Computed values

Crystal & System & Theory & Remark & Result \\
\hline
a-InGaZnO (In:Ga:Zn = 5:1:6) & In atom (bonded to 6 O; to 5 O without the defect; 3.75 Å from the defect) at an O vacancy (charge 0; the missing O was bonded to 3 In; nearest metals In at 1.3 Å, In at 2.2 Å, In at 3.0 Å, Zn at 3.3 Å and In at 3.3 Å) & LAK on r2SCAN geometries & such values missed their lab check, which had only other elements; a learned potential made the glass; includes a lasting rearrangement of the glass & ¹¹⁵In quadrupole coupling C_Q (eQV_zz/h) 193 MHz \\
4H-carborundum & Co-for-C substitution, at the 2a Wyckoff position, CN = 4 (Si), d_avg = 1.89 Å, Δμi = 0 for all exchanged species, referenced to the pure elements & rev-vdW-DF2 with HSE06 band edges & not checked against measurements & defect formation energy at mid-gap 4.19 eV; favoured charge state with the Fermi energy at the middle of the band gap 1 e \\